DFT results

Cd₂Bi₂S₄IBr in Cm, #8, +1.2% biaxial strain in the (001) plane by PET-OMAD-S (machine-learned potential) -> cell volume per atom 25.5 Å3/atom
VSe2, sheet by DFT-PBE -> electronic density of states near the Fermi level (within about 0.2 eV) 0.496 states/eV per atom, spin polarisation in the vicinity of the Fermi level -11.38 %, maximum site-projected spin moment 0.687 Bohr magnetons
Dy₃Ir₂Ni₃ in P6₃/mmc, #194 by DFT-PBE -> cell volume per atom 17.6 Å3/atom
Ga₄Sb₃P in P4̄3m, #215, +0.5% biaxial strain in the (001) plane by PET-OMat-S (machine-learned potential) -> cell volume per atom 27.7 Å3/atom